First-principles data

1. Mg2CdHgS2Se2 (Pmm2): mBEEF mixing energy relative to Cd3HgS2Se2 and Mg3HgS2Se2 in the Pmm2 structure 1.453 meV atom⁻¹